We ran r2SCAN meta-GGA on LaInHgS3 (space group Cmcm, No. 63) and found that its calculated smallest direct gap is 1.227 eV.

When SnSe3 (space group P4/nmm, No. 129) is calculated with r2SCAN meta-GGA, the bulk modulus is 38 GPa.

When C5H11NO2 (space group P21/c) (at 4 GPa) is calculated with r2SCAN+D3(BJ), the lattice constant a is 4.947 Å, the lattice constant b is 8.445 Å, the lattice constant c is 12.64 Å, the density is 1.505 g/cm³, the mean distance to the nearest neighbour is 1.123 Å and the shortest distance from N to its first shell of neighbours is 1.011 Å.

When BiTeF (space group P63mc) is calculated with r2SCAN+D3(BJ), the mean electron effective mass is 0.29 electron masses.

When Ag2AlFeCl6I2 (space group P1, No. 1) (ferromagnetic) is calculated with r2SCAN meta-GGA, the net magnetic moment is 0.42 μB per atom.

When AuPS2 (space group Pm, No. 6) is calculated with PBEsol+D3(BJ) (remark: doubtful: it includes the strain energy of another functional's geometry), the formation energy is -0.12 eV per atom.

When La2Al2Pb3Ge (space group P3m1) (-1.6% uniaxial strain along [11-20]) is calculated with DFT (PBEsol), the density of states within about 0.2 eV of the Fermi level is 0.545 states/eV per atom, the energy relative to the unstrained cell is 0.719 meV/atom and the uniaxial stress, positive in tension is -0.570 GPa.

When Sn4HgSeTe4 (space group I4mm, No. 107) (+3% [110]/[001] shear strain) is calculated with r2SCAN meta-GGA, the mean distance to the nearest neighbour is 2.994 Å, the shortest distance from Te to its first shell of neighbours is 3.078 Å and the longest distance from Te to its first shell of neighbours is 3.478 Å.

When MnCoPd2Ni8 (space group P-1, No. 2) ((001) plane strained biaxially by +2.4%, remaining dimensions unchanged) is calculated with r2SCAN meta-GGA (remark: doubtful: the cells may be in different spin or electronic states, so their differences needn't come from the stated change), the net magnetic moment is 1.05 μB per atom.

When Mn5CoPd3Pt (space group P4mm, No. 99) is calculated with MACE-MPA-0 (machine-learned potential), the bulk modulus is 158 GPa.

We ran r2SCAN meta-GGA on Sc2MnPt9 (space group I4/mmm, No. 139) (remark: not the ground state) and found that its density of states within about 0.4 eV of the Fermi level is 0.710 states/eV per atom, its spin polarisation near the Fermi level is 11.57 % and its largest spin moment on one atom is 4.241 μB.

When FeCuAl (space group P4/nmm, No. 129) (uudd state) is calculated with DFT (PBEsol), the net magnetic moment is 0.00 μB per atom.

We ran r2SCAN meta-GGA on LaAu2Si2 (space group P4/nmm) and found that its formation energy is -0.68 eV per atom.

When half-Heusler TiNiPb (space group F-43m, No. 216) is calculated with DFT (PBEsol) (remark: doubtful), the mean electronic relative permittivity is 25.73 and the long-wavelength refractive index (mean over directions) is 5.073.

When ordered Ge1.25Si1.75C (space group Pm, No. 6) (uniaxial [001] strain of -1%) is calculated with optPBE-vdW, the density of states within about 0.4 eV of the Fermi level is 0.060 states/eV per atom.

We ran rVV10 on ordered Ta0.5Nb0.5I3Br (space group C2, No. 5) and found that its volume is 34.6 Å³ per atom.

When KCdCO3H (space group P-6m2, No. 187) is calculated with DFT (PBEsol), the calculated smallest direct gap is 1.313 eV.

We ran GAM on KTlAu2I4 (space group I222) and found that its hole mass (harmonic mean over directions) is 1.338 m_e.

We ran PET-MAD-S 1.6 (machine-learned potential) on Hf3Si5Ge (space group C2, No. 5) and found that its bulk modulus is 133 GPa.

We ran DFT (PBEsol) on Ni5Cu3 (space group Cmmm, No. 65) and found that its density of states within about 0.2 eV of the Fermi level is 1.238 states/eV per atom, its spin polarisation near the Fermi level is -47.77 %, its shear modulus (Hill average) is 82.68 GPa, its Young's modulus (Hill average) is 218.8 GPa, its largest spin moment on one atom is 0.441 μB and its Poisson's ratio (Hill average) is 0.323.

When InBNP (space group C2/m, No. 12) is calculated with rev-vdW-DF2 (remark: without LO-TO splitting), the highest zone-center phonon frequency is 1252 cm⁻¹.

We ran PET-OMat-S (machine-learned potential) on Co2Fe4Ni3 (space group C2/m, No. 12) and found that its bulk modulus is 126 GPa.

We ran r2SCAN+SOC on AgCu2Sn4 (space group R-3m, No. 166) and found that its calculated band gap is 0.00 eV.

When BaAu2Al2 (space group P4/nmm, No. 129) (P = 0.5 GPa) is calculated with TM, the density of states within about 0.2 eV of the Fermi level is 0.612 states/eV per atom.

When NiCoPd3Al (space group P-6m2, No. 187) is calculated with DFT-LDA, the density of states within about 0.2 eV of the Fermi level is 1.124 states/eV per atom, the spin polarisation near the Fermi level is -68.70 % and the largest spin moment on one atom is 1.831 μB.

When AgCuAuI2Br2 (space group Aem2, No. 39) is calculated with PET-OMat-S (machine-learned potential), the volume is 32.4 Å³ per atom.

When gupeiite (Fe3Si) (-4.5% [111] uniaxial strain, lateral dimensions fixed) is calculated with r2SCAN meta-GGA, the net magnetic moment is 1.53 μB per atom. Experiment gives unstrained Fe3Si (D0_3, Fm-3m) a saturation moment per atom of 1.15 μB (polycrystal, 300 K, MPMS magnetometry).

We ran BEEF-vdW on Sc4P2Se3 (space group C2/m) and found that its mean electron effective mass is 0.48 electron masses.

We ran r2SCAN+D3(BJ) on Zr3Se4Te2 (space group C2/m, No. 12) and found that its formation energy is -1.40 eV per atom.

We ran r2SCAN meta-GGA on SnTiF6 (space group Fm-3m) and found that its onset of strong absorption (10 per μm) is 4.470 eV, its reflectance at 589 nm is 6.992 %, its refractive index at 589 nm is 1.719, its extinction coefficient at 589 nm is 0.000, its refractive index at 193 nm is 1.165 and its extinction coefficient at 193 nm is 1.665.

We ran HISS on La2CCl2 (space group P-3m1, No. 164) and found that its mean electron effective mass is 0.53 electron masses.

We ran r2SCAN+rVV10 on Mn6Si (space group R-3m, No. 166) (remark: doubtful: the run may have ended in a false, metastable or unconverged electronic or spin state) and found that its net magnetic moment is 3.11 μB per atom.